Compound & Symmetry & System & Method & Lowest optical phonon at the zone centre (negative if imaginary) [cm⁻¹] \\
\hline
elemental fluorine & P6$_{3}$/m & at p = 1 GPa & r2SCAN+D3(BJ) & -72.68 \\